- PtPdGeSi [Pm, monoclinic], +3% biaxial strain in the (010) plane: GGA-PBE electronic DOS in a window of about ±0.2 eV centered on the Fermi energy 0.270 states/eV per atom
- gamma′-Ni3Al [Pm-3m, cubic]: GGA-PBEsol mean atomic volume 10.9 Å^3/atom
- ordered Ge0.25Si0.75 [R3m, rhombohedral], +1.5% biaxial strain in the (0001) plane: GFN1-xTB (tight binding) mean atomic volume 23.0 Å^3/atom
- Sn2PbSi [Pmm2, orthorhombic], +1.5% biaxial strain in the (001) plane: LDA (VWN) average electron speed at the Fermi level 5.418 10⁵ m/s
- B5N2P3 [Imm2, orthorhombic], +3% biaxial strain in the (010) plane: PET-OMAD-S (machine-learned potential) strain energy E_s 26.11 meV/atom, average in-plane stress (tensile positive) 14.37 GPa
- MgCdZnO3 [P3m1, trigonal]: revPBE+D3 mean atomic volume 13.7 Å^3/atom
- graphite (C) [P6_3/mmc, hexagonal], +2% biaxial strain in the (0001) plane: rVV10 strain energy E_s 25.70 meV/atom, average in-plane stress (tensile positive) 22.05 GPa
- Hf4AgCu [C2/m, monoclinic], -3% uniaxial strain along [001]: GGA-PBEsol calculated E_g 0.00 eV